Calculated properties

LAK gives B19 WIr in Pmma an E_form of -0.30 eV per atom.

r2SCAN predicts that Ag2 Cu1 Ni1 in Cmm2 (m/n superlattice, m = 2, n = 2) has a D(E) averaged from about 0.4 eV below to about 0.4 eV above EF of 0.601 states/eV per atom.